{"formula": "InGa5As3Sb3", "sg": "Cm", "xc": "GGA-PBE", "lattice parameter along the a axis [Å]": 14.21, "b lattice parameter [Å]": 4.286, "lattice parameter c [Å]": 12.10, "ρ_calc [g/cc]": 5.246, "avg. NN distance rNN [Å]": 2.571, "lattice angle β of the conventional cell [deg]": 115.2}
{"formula": "InSbTe3", "sg": "No. 160", "xc": "PBEsol+D3(BJ)", "remark": "doubtful", "density of states within about 0.2 eV of the Fermi energy [states/eV per atom]": 0.186}
{"formula": "Sn2AsBr", "sg": "No. 31", "case": "two-dimensional crystal, layer number N = 1", "xc": "vdW-DF-cx", "conduction band minimum below the vacuum level [eV]": 4.65}
{"formula": "TiMoC(11-20) surface", "sg": "No. 156", "case": "7.5 Å thick", "xc": "GGA-PBE", "γ_surf [J/m2]": 2.97}
{"formula": "CdSnS3(11-20) surface", "sg": "No. 148", "case": "13.2 Å thick", "xc": "GGA-PBEsol", "remark": "doubtful: it includes the strain energy of another functional's geometry", "γ_surf [J/m2]": 0.50}
{"formula": "AgSe", "sg": "F-43m", "case": "Cd substituting for Ag, 1 in 16", "xc": "RPBE", "remark": "doubtful: it includes the strain energy of another functional's geometry", "substitutional energy [eV]": -1.39}
{"formula": "Hf2S(10-10) surface", "sg": "No. 194", "case": "5.9 Å thick", "xc": "PET-OMAD-S (machine-learned potential)", "γ_surf [J/m2]": 1.99}
{"formula": "β-Si3N4", "sg": "No. 176", "case": "sulfur incorporated on the nitrogen sublattice (SN) (site 1 of 2), site fraction 1/16", "xc": "HSE06@PBE", "calculated largest spacing between adjacent energy levels near the Fermi level [eV]": 2.028, "calculated energy separation between the highest filled and lowest empty states [eV]": 1.696, "total spin moment ms of the cell [Bohr magnetons]": 1, "largest local magnetic moment (spin contribution) [Bohr magnetons]": 0.130, "lab value": "undoped Si3N4 (amorphous): band gap 5.0 eV (298 K)"}
{"formula": "NaMgAs", "sg": "No. 129", "case": "neutral magnesium-on-sodium antisite defect (MgNa), 24-atom simulation cell, -2.4% equibiaxial strain parallel to (001)", "xc": "GGA-PBE", "mean outward relaxation of the nearest neighbours around the defect [Å]": -0.024, "largest displacement magnitude among host-lattice atoms [Å]": 0.142}
{"formula": "Au3Ag(010) surface", "sg": "No. 12", "case": "4.3 Å thick", "xc": "GGA-PBEsol", "γ_surf [J/m2]": 1.28}
{"formula": "η-AuSn4(001) surface", "sg": "No. 68", "case": "13.3 Å thick", "xc": "GGA-PBE", "density of states within about 0.2 eV of the Fermi energy [states/eV per atom]": 0.572}
{"formula": "CaCu3Ti4O12", "sg": "No. 204", "case": "iron incorporated on the titanium sublattice (FeTi), doped with 12.5% iron", "xc": "GGA-PBE", "lattice parameter along the a axis [Å]": 7.420, "⟨d⟩ from the doped site to its 6 NNs [Å]": 1.920, "volume change per atom [%]": -1.397}
{"formula": "SnGe2Si9", "sg": "Cm", "xc": "r2SCAN meta-GGA", "formation energy from the elements [eV atom⁻¹]": 0.05}
{"formula": "Ga3V3N8", "sg": "No. 6", "case": "neutral vacancy on the nitrogen sublattice (v_N) (site 5 of 8), 28 atoms/cell", "xc": "GGA-PBEsol", "mean outward relaxation of the nearest neighbours around the defect [Å]": -0.128, "largest displacement magnitude among host-lattice atoms [Å]": 0.154}
{"formula": "zinc-blende CdO", "case": "indium incorporated on the cadmium sublattice (InCd), site fraction 1/16", "xc": "GGA-PBE", "lattice parameter along the a axis [Å]": 5.153, "⟨d⟩ from the doped site to its 4 NNs [Å]": 2.113, "volume change per atom [%]": -0.031}
{"formula": "Ti", "sg": "P6/mmm", "case": "(0001) surface, 15.8 Å film", "xc": "GGA-PBEsol", "density of states within about 0.2 eV of the Fermi energy [states/eV per atom]": 1.176}
{"formula": "YOI", "case": "chlorine incorporated on the oxygen sublattice (ClO) in a sheet, site fraction 1/8", "xc": "GGA-PBE", "remark": "doubtful", "total spin moment ms of the cell [Bohr magnetons]": 0.017, "largest local magnetic moment (spin contribution) [Bohr magnetons]": 0.001}
{"formula": "ordered Ge0.5Si2.5N4", "sg": "No. 82", "case": "neutral vacancy on the nitrogen sublattice (VN) (next to 3 Si), supercell size: 28 atoms, reference: pure elements", "xc": "GGA-PBEsol", "formation energy [eV]": 5.28}
{"formula": "In4NAs3(11-20) surface", "sg": "No. 160", "case": "4.1 Å thick", "xc": "DFT-LDA", "calculated minimum direct band gap [eV]": 1.497}
{"formula": "Hf2Ga(101) surface", "sg": "No. 140", "case": "8.3 Å thick", "xc": "PET-OMat-S (machine-learned potential)", "γ_surf [J/m2]": 1.79}
{"formula": "V2MoRu(110) surface", "sg": "No. 225", "case": "4.2 Å thick", "xc": "r2SCAN meta-GGA", "density of states within about 0.2 eV of the Fermi energy [states/eV per atom]": 0.991}
{"formula": "SnSi2Ge3", "sg": "No. 8", "case": "antimony incorporated on the germanium sublattice (SbGe) (site 6 of 6), site fraction 1/18", "xc": "r2SCAN meta-GGA", "substitutional energy [eV]": 0.95}
{"formula": "wurtzite ZnS(10-10) surface", "case": "16.7 Å thick", "xc": "PBE0@PBE", "IP [eV]": 7.23, "lab value": "ZnS (phase not stated): ionisation energy 7.5 eV (photothreshold)"}
{"formula": "TiNi2Al", "sg": "Fm-3m", "case": "neutral Ni vacancy, 32-atom cell", "xc": "GGA-PBEsol", "mean outward relaxation of the nearest neighbours around the defect [Å]": -0.047, "largest displacement magnitude among host-lattice atoms [Å]": 0.084}
{"formula": "In2Al4NP5", "sg": "No. 1", "xc": "DFT-LDA", "calculated energy separation between the highest filled and lowest empty states [eV]": 0.023}
{"formula": "FeCu3", "sg": "No. 123", "xc": "GGA-PBE", "formation energy from the elements [eV atom⁻¹]": 0.08}
{"formula": "ordered Sn0.25Si0.75(11-20) surface", "sg": "No. 156", "case": "4.0 Å film with H-terminated surfaces", "xc": "GGA-PBEsol", "IP [eV]": 5.49}
{"formula": "clinopyroxene MgGeO3(001) surface", "case": "7.7 Å thick", "xc": "GGA-PBE", "remark": "doubtful: the cells may differ in a second way, such as a distortion that only some of them made, so their differences needn't come from the stated change", "conduction band minimum below the vacuum level [eV]": 4.66}
{"formula": "TiNb2CN2", "sg": "P-3m1", "case": "(10-10) surface, 10.7 Å film", "xc": "DFT-LDA", "work function [eV]": 4.34}
{"formula": "HfZrTiN3", "sg": "No. 44", "case": "neutral vacancy on the hafnium sublattice (VHf), 30 atoms/cell", "xc": "r2SCAN meta-GGA", "density of states within about 0.4 eV of the Fermi energy [states/eV per atom]": 0.272}
{"formula": "L12 Fe3Ni", "sg": "Pm-3m", "xc": "GGA-PBE", "remark": "doubtful", "mean Fermi speed [10⁵ m/s]": 2.572}
{"formula": "Al2CS", "sg": "No. 160", "case": "phosphorus incorporated on the carbon sublattice (PC), site fraction 1/7", "xc": "GGA-PBEsol", "substitutional energy [eV]": -0.94}